Computed values

Compound	Symmetry	System	Functional	Remark	Result
AlB$_3$As$_4$	C2/m	-	GFN1-xTB (tight binding)	-	calculated band gap 0.00 eV
SnSe$_2$	-	2D form, under an in-plane biaxial strain of +3%	PBE	doubtful	hole mass (harmonic mean over directions) 0.451 m_e
Mg$_3$CuO$_4$	Cm	-	PBEsol	-	density 3.800 g/cm³; mean distance to the nearest neighbour 2.014 Å; lattice constant a 10.25 Å; lattice constant b 3.503 Å; lattice constant c 10.22 Å; β of the conventional cell 107.3 °
TaWCN	Pmm2	-2% equibiaxial strain in (001)	optB88-vdW	-	calculated band gap 0.00 eV
ZrTaC$_2$	R$\bar{3}$m	-	PBE	-	density of states within about 0.4 eV of the Fermi level 0.283 states/eV per atom
AuSbH4	Cmmm	at 4.5 GPa	LDA	doubtful: the k-mesh, or the interpolation on it, may be too coarse	density of states within about 0.2 eV of the Fermi level 0.187 states/eV per atom
Hg4As2S	P4/mmm	-	LDA	-	calculated band gap 0.00 eV
Ta5TiC3Si3	Cm	-	RPBE	-	calculated band gap 0.00 eV